crystal  system  functional  remark  shortest Si–Zr bond length, q = -4 [Å]
ferroelectric orthorhombic zirconia  silicon at an interstitial site  DD-RSH-CAM  the guest may have taken a host atom's site  2.43